{"formula": "isolated neutral N–La diatomic system", "case": "lowest electronic state found, relative to the separated-atom limit", "xc": "scalar-relativistic Hartree-Fock", "remark": "not checked against measurements", "interaction energy (0.2 Å apart) [eV]": 7239.7, "interaction energy (0.25 Å apart) [eV]": 4454.1, "interaction energy (0.3 Å apart) [eV]": 2939.3, "interaction energy (0.35 Å apart) [eV]": 2047.6, "interaction energy (0.4 Å apart) [eV]": 1468.7, "interaction energy (0.45 Å apart) [eV]": 1067.7}
{"formula": "a free-standing (101) film of 5 cation layers cut from tetragonal (P42/nmc) HfO2", "case": "indexed on a 3.6 × 3.6 × 5.2 Å cell, with 2 H2O taken up on each face per 45 Å² cell", "xc": "r²SCAN+rVV10", "remark": "not checked against measurements; it may have no barrier to the lower form; only metastable", "change from the bulk in the spacing between cation layers 1 and 2 (counted from the surface, mean of both faces) [%]": 0.5, "change from the bulk in the spacing between cation layers 2 and 3 (counted from the surface, mean of both faces) [%]": 0.1}
{"formula": "solid Ni(C6H14PSe2)2 (C6H14PSe2 has SMILES CC(C)P(=[Se])([Se-])C(C)C)", "case": "molecular crystal, space group P21/c, 2 formula units per primitive cell", "xc": "rev-vdW-DF2", "remark": "this method missed its lab check on differences between like compounds", "change in zero-point energy on sublimation [kJ/mol]": -2.5}
{"formula": "low-density a-InGaZnO4 (ρ = 4.75 g/cm³)", "case": "O atom (bonded to 1 In and 2 Zn; 3.43 Å from the defect) at an O vacancy (charge 0; the missing O was bonded to 2 In and 1 Zn; nearest metals In at 2.1 Å, In at 2.2 Å, Zn at 2.5 Å, Zn at 2.8 Å and Zn at 3.6 Å)", "xc": "LAK on r²SCAN geometries", "remark": "such values missed their lab check; a learned potential made the glass", "quadrupole coupling C_Q of ¹⁷O [MHz]": 4.88}
{"formula": "amorphous multicomponent oxide with In, Ga and Zn cations in a mole ratio of 10:1:1", "case": "O atom (bonded to 4 In; 3.42 Å from the defect) at interstitial H (charge -1; as H on metal; nearest metals In at 1.8 Å, In at 2.0 Å, Ga at 3.2 Å, In at 3.3 Å and Zn at 3.5 Å)", "xc": "HSE06 on r²SCAN geometries", "remark": "such values missed their lab check; a learned potential made the glass; usually not the lowest form at this charge", "quadrupole coupling C_Q of ¹⁷O [MHz]": 2.93}
{"formula": "surface-fluorinated β-Ga2O3(010), 11.6 F nm⁻²", "case": "top Ga atom (originally bonded to 3 F and 2 O) carrying 1 Me2amd (the surface has 1 F fewer; Me2amd = N,N'-dimethylacetamidinate), 1.37 nm² slab cell", "xc": "r²SCAN+rVV10", "remark": "the surface is metastable, as it has a lower form", "Bader charge of the Ga atom [e]": 2.05, "total Bader charge of the ligands [e]": -0.36, "outward displacement of the Ga atom [Å]": 0.20, "length of the Ga atom's shortest bond to the surface [Å]": 1.88, "number of the Ga atom's remaining bonds to the surface": 5}
{"formula": "first intermediate in the aqueous cleavage of the Ge-N bond of Ge(OH)3-NH2 (a cluster model of the oxidised surface of a nitride of Ge) by acid hydrolysis with H3O⁺", "case": "3 further explicit waters, etchant at 1 mol/L, associative path; at this point: adduct", "xc": "ωB97M-V/SMD//B3LYP-D4", "Ge-N Wiberg bond order (bond to the leaving group)": 0.49, "intrinsic atomic orbital charge on the central Ge [e]": 1.72, "intrinsic atomic orbital charge on the leaving N [e]": -0.74}
{"formula": "anatase TiO2 with 1 Y for Ti and 1 interstitial Li in 8 formula units", "case": "lowest arrangement found, stress-free", "xc": "r²SCAN+rVV10", "remark": "this method missed its lab check; these methods wrongly put other TiO2 phases below rutile", "energy relative to the rutile phase [meV per formula unit]": -30.0}
{"formula": "SiH2Br2* on TiSi2(131) (C54 phase, Si/Ti termination, cell with a < b < c)", "xc": "detailed balance with unit sticking on RPBE//rev-vdW-DF2", "remark": "the same calculation in rev-vdW-DF2 missed its lab check on binding energies; an adsorbate has partly split; some starts fell apart, so it may be short-lived", "log10 of the desorption rate constant in s⁻¹ (200 °C)": 8.9, "log10 of the desorption rate constant in s⁻¹ (300 °C)": 10.3, "log10 of the desorption rate constant in s⁻¹ (400 °C)": 11.2}
{"formula": "O vacancy near the SiO2/strained-Si0.75Ge0.25(001) interface, strain set by Si", "case": "0.1 Å into the amorphous SiO2 from interface 1, total charge 0, reaction: Si-Si + H2O → Si-OH + H-Si", "xc": "r²SCAN + transition-state theory with a kT/h prefactor", "remark": "one path at one site in one model; not checked against measurements", "log10 of the zero-point-corrected forward rate per second (at 125 °C)": -5.0, "log10 of the zero-point-corrected forward rate per second (at 400 °C)": 2.5, "log10 of the zero-point-corrected reverse rate per second (at 125 °C)": -20.6, "log10 of the zero-point-corrected reverse rate per second (at 400 °C)": -6.7}
{"formula": "Lu in place of Al at the 180° domain wall on (10-10) in wurtzite AlN", "case": "the zigzag inversion boundary IDB*, charge 0, one defect per 93 Å² of wall, wall moving held flat", "xc": "HSE06 on r²SCAN+rVV10 geometries", "remark": "not checked against measurements", "barrier for the wall to step through the defect (easier direction) [eV]": 3.183, "barrier for the wall to step through the defect (harder direction) [eV]": 3.296, "highest overall climb for the wall to pass the defect (easier direction) [eV]": 3.252, "highest overall climb for the wall to pass the defect (harder direction) [eV]": 3.296, "barrier for the same area of wall without the defect [eV]": 3.071}
{"formula": "single copper adatom on W(110) whose surface layer is a quarter Ti", "xc": "GGA-PBEsol", "remark": "not checked against measurements; the added element's arrangement is assumed", "hopping diffusion barrier in the easiest direction [eV]": 0.526}
{"formula": "star-C4 adsorbed on Si-terminated CoSi2(111)", "case": "star-C4: three bare carbon atoms around a fourth", "xc": "optB88-vdW//rev-vdW-DF2", "remark": "the same calculation in rev-vdW-DF2 missed its lab check", "formation energy (against CH4(g) and H2(g)) [eV]": 9.10}
{"formula": "reaction Ti(N(CH3)2)3(Cp)* → Ti(N(CH3)2)3* + (Cp)* on Al-terminated γ-TiAl(110)", "xc": "r²SCAN+rVV10//rev-vdW-DF2", "remark": "this method puts whole depositions too far uphill; the slab's lower magnetic state isn't used", "reaction energy (each species adsorbed separately) [eV]": -1.02}
{"formula": "CH3I adspecies on the Al termination of Al3Ta(110)", "xc": "detailed balance with unit sticking on r²SCAN+rVV10//rev-vdW-DF2", "remark": "the same calculation in rev-vdW-DF2 missed its lab check on binding energies", "log10 of the desorption rate constant in s⁻¹ (200 °C)": 10.3, "log10 of the desorption rate constant in s⁻¹ (300 °C)": 11.0, "log10 of the desorption rate constant in s⁻¹ (400 °C)": 11.5}
{"formula": "a 4-atom Ru cluster on Cu(111)", "case": "lowest form found, unreacted with the surface", "xc": "r²SCAN+rVV10", "remark": "this method missed its lab check; its magnetic state differs between methods", "binding energy per atom against isolated adatoms (positive if bound) [eV]": 1.32, "energy to detach one atom as an isolated adatom [eV]": 2.08, "energy per atom relative to the bulk metal [eV]": 1.90, "binding energy per atom against free atoms (positive if bound) [eV]": 4.77, "energy to split into adsorbed clusters of 2 and 2 atoms [eV]": 2.56}
{"formula": "gas-phase protolysis CoCp2 + CH3OH → Co(CH3O)Cp + CpH", "xc": "transition-state theory with Eckart tunneling on PW6B95-D3(BJ)//ωB97X-D3(BJ)", "remark": "the same calculation in ωB97M-V missed its lab check on rates; needs a change of spin, so may be far slower", "log10 of the rate constant in cm³ molecule⁻¹ s⁻¹ (100 °C, quartet path, high-pressure limit)": -24.7, "log10 of the rate constant in cm³ molecule⁻¹ s⁻¹ (200 °C, quartet path, high-pressure limit)": -22.2, "log10 of the rate constant in cm³ molecule⁻¹ s⁻¹ (300 °C, quartet path, high-pressure limit)": -20.6, "log10 of the rate constant in cm³ molecule⁻¹ s⁻¹ (400 °C, quartet path, high-pressure limit)": -19.4}
{"formula": "polar o-HfO2 with 9.38% of the cations replaced by Ba and 4.69% of the O sites left vacant as compensation", "case": "fully relaxed at zero stress, one Hf29Ba3O61 special quasirandom structure, uniform switching path that exchanges the polar and spacer layers", "xc": "r²SCAN+rVV10", "remark": "this method missed its lab check; a more distorted form of the stress-free polar phase is lower; includes an atom's hop to another site; another path to the same state is lower; real films switch at far lower fields", "intrinsic coercive field from the path's steepest slope (forward) [MV/cm]": 13.2, "intrinsic coercive field from the path's steepest slope (backward) [MV/cm]": 11.9}
{"formula": "NiO(acac)* → Ni(acac)* + O* on the Ni(111) surface", "case": "acac: acetylacetonate", "xc": "optB88-vdW//rev-vdW-DF2", "remark": "this method puts whole depositions too far uphill", "reaction energy (each species adsorbed separately) [eV]": 0.06}
{"formula": "indium zinc oxide (amorphous, 5 In per 1 Zn)", "case": "O atom (bonded to 4 In; 3.09 Å from the defect) at interstitial H (charge +1; as a hydroxyl; nearest metals In at 2.6 Å, In at 2.7 Å, In at 2.9 Å, In at 3.0 Å and In at 3.2 Å)", "xc": "r²SCAN", "remark": "such values missed their lab check; a learned potential made the glass", "quadrupole coupling C_Q of ¹⁷O [MHz]": 2.30, "field-gradient asymmetry η": 0.81}
{"formula": "Mn at the Σ7 [0001] symmetric tilt grain boundary with (21-30) boundary plane in hcp Ru", "case": "sitting substitutionally on Ru positions, solute excess counted as 1.64 solute atoms per nm²", "xc": "LDA", "magnetic moment of the Mn solute [μB]": 3.24}
{"formula": "decomposition of adsorbed Ta((CH3)3CNH)(NH2) to adsorbed Ta(NH2) and (CH3)3CNH on the nitrogen-terminated (10-11) surface of ε-TaN", "xc": "rev-vdW-DF2", "remark": "this method missed its lab check", "activation barrier from the adsorbed reactant [eV]": 0.75}
{"formula": "amorphous multicomponent oxide with In, Ga and Zn cations in a mole ratio of 1:1:2", "case": "In atom (bonded to 6 O at 2.10 to 2.28 Å) (the higher in coupling of 2 such), pristine, quenched model 6", "xc": "r²SCAN", "remark": "such values missed their lab check, which had only other elements; a learned potential made the glass", "quadrupole coupling C_Q of ¹¹⁵In [MHz]": 94, "field-gradient asymmetry η": 0.60}
{"formula": "pristine Mo(110)", "case": "ordered monolayer of the phosphonic acid C8H19O3P (R-PO(OH)2 → RPO3* + H2, R = octyl), 3.58 molecules per square nanometre, with 1 in the computational cell", "xc": "rev-vdW-DF2", "remark": "this kind of calculation missed its lab check; such changes were mostly too negative", "change in work function on coating [eV]": -1.86}
{"formula": "Ruddlesden-Popper Ca3Hf2O7", "case": "(001) film at -2% biaxial strain, space group Cmc21", "xc": "LDA", "remark": "not checked against measurements", "strain energy relative to the stress-free cell [meV per formula unit]": 157.9, "mean in-plane stress (positive if tensile) [GPa]": -6.4}
{"formula": "interfacial O in the Ir(111)/N-TaN(0001) coincidence interface (N-terminated TaN, WC structure type)", "case": "most stable site, solute coverage 1 atom per 1.02 nm², 16:13 coincidence cell, 13.9° rotation, TaN strained 2.7% and 2.7%", "xc": "r²SCAN", "remark": "an idealized interface, with no sites tried inside the TaN", "shortest O-Ir distance from the solute [Å]": 1.96, "shortest O-N distance from the solute [Å]": 2.44, "Bader charge of the O solute [e]": -0.85, "Voronoi volume of the O solute [Å³]": 14.0}
{"formula": "the gas-phase dissociative ionization e⁻ + WOCl2 → WCl2 + O⁺ + 2 e⁻", "xc": "CCSD(T)//ωB97X-D3(BJ)", "remark": "not checked against measurements; a large triples correction; a ground state's spin is unsure", "thermochemical threshold energy at 0 K [eV]": 21.22}
{"formula": "amorphous In-Ga-Zn oxide (In:Ga:Zn = 1:1:4)", "case": "nearest metal to an H on metal at an O vacancy holding one H (charge -1; with two electrons trapped on metals)", "xc": "r²SCAN", "remark": "such values missed their lab check; a learned potential made the glass; most sites may ionize in a larger cell; some sites include a lasting rearrangement of the glass; most sites are probably less stable than at charge +1", "size of the quadrupole coupling C_Q of ⁷¹Ga (highest of 4 sites where that is Ga) [MHz]": 24.1, "scatter (1σ) of the size of the quadrupole coupling C_Q of ⁷¹Ga (over 4 sites where that is Ga) [MHz]": 5.6}
{"formula": "gas-phase dissociative electron attachment e⁻ + APTES → CH3CH2OSi(CH2CH2)(OCH2CH3)2⁻ (rearranged) + CH2NH2", "case": "parent molecule: (3-aminopropyl)triethoxysilane", "xc": "ωB97M-V//ωB97X-D3(BJ)", "remark": "not checked against measurements", "thermochemical threshold energy at 0 K [eV]": 2.72}
{"formula": "AlMe2Cl adsorbed on fluorinated bixbyite In2O3(111), with 3.4 bridging F per nm²", "case": "molecularly adsorbed at 0.56 per nm²", "xc": "rev-vdW-DF2//r²SCAN+rVV10", "remark": "not checked against measurements; counts from the monomer, though the vapour can be largely dimers; at best metastable, as a reacted form is lower in r2SCAN+rVV10", "adsorption energy (negative if bound) [eV]": -2.03}
{"formula": "first transition state in the aqueous cleavage of the Ge-O bond of GeH3-OH by HF", "case": "3 further explicit waters, etchant at 1 mol/L, associative path; at this point: Ge-F forms and 2 H transfers", "xc": "ωB97M-V/SMD//B3LYP-D4", "Ge-O Wiberg bond order (bond to the leaving group)": 0.55, "intrinsic atomic orbital charge on the central Ge [e]": 0.81, "intrinsic atomic orbital charge on the leaving O [e]": -0.90, "Ge-F Wiberg bond order (forming bond)": 0.24}
{"formula": "Ge-Si oxidation reaction of Ge(SiH3)(OH)2-SiH3 (a molecular model of SiGe) with aqueous peroxyacetic acid", "case": "1 M etchant, +3 explicit H2O, multi-step oxidation", "xc": "ωB97M-V/C-PCM//B3LYP-D4", "remark": "this method missed its lab check", "Gibbs energy of the reactant complex relative to the separated reactants (25 °C) [kJ/mol]": 22.2, "Gibbs energy of the first transition state relative to the separated reactants (Ge-O forms and 3 H transfers, 25 °C) [kJ/mol]": 75.6, "Gibbs energy of the first intermediate relative to the separated reactants (adduct, 25 °C) [kJ/mol]": 22.7, "Gibbs energy of the second transition state relative to the separated reactants (Si-O forms and Ge-O breaks, 25 °C) [kJ/mol]": 79.2, "Gibbs energy of the second intermediate relative to the separated reactants (with the bond whole, 25 °C) [kJ/mol]": 65.0, "Gibbs energy of the third transition state relative to the separated reactants (Ge-O forms, Ge-Si breaks, O-O breaks and 2 H transfers, 25 °C) [kJ/mol]": 73.2}